Compound  Space group  Theory  Remark  Energy of mixing from InSbS3 and InSbTe3 in the P3m1 structure [meV/atom]
monoclinic InSbTe₂S  Cm, No. 8  rVV10  doubtful: the cell and its end members may not have kept one structure  34.8
monoclinic In₂Sb₂TeS₅  Cm, No. 8  r²SCAN+D3(BJ)  -  50.98